1. Y5CuGa4 (No. 123), (101) facet, 10.2 Å film: DFT-HSE06 density of states within about 0.2 eV of the Fermi energy 0.635 states/eV per atom
2. Sc2TaRh9 (No. 123), neutral vacant Rh site (Va_Rh) (site 1 of 4), 48-atom cell: DFT-PBEsol density of states within about 0.4 eV of the Fermi energy 0.928 states/eV per atom
3. NaCl-type indium monoarsenide: DFT-HSE06 density of states within about 0.4 eV of the Fermi energy 0.489 states/eV per atom
4. calcium metagermanate perovskite (No. 62), vanadium replacing Ge, 1 in 8: r2SCAN-L (remark: doubtful: it includes the strain energy of another functional's geometry) substitution energy -2.79 eV
5. BaMg5Al2 (No. 71), Sr replacing Ba (Sr_Ba), 25% Sr: SOGGA density of states within about 0.4 eV of the Fermi energy 0.431 states/eV per atom
6. Ta6Ru5Rh, (100) slab, about 12 Å thick ({110} on the underlying tetragonal axes), with Fe for the outermost Ru: HSE03 (remark: doubtful) vacuum work function 4.36 eV
7. SrCuMnGe2 (I-4m2): PET-OMat-S (machine-learned potential) elastic constant C44 51.04 GPa, VRH Poisson's ratio 0.225, longitudinal wave speed c_L in a polycrystal 4.489 km/s, transverse acoustic velocity v_T in polycrystalline form 2.675 km/s, Θ_D (elastic) 327.9 K
8. SbAlTe3 (No. 11), (010) facet, 8.1 Å film: HSE12s calculated band gap 1.70 eV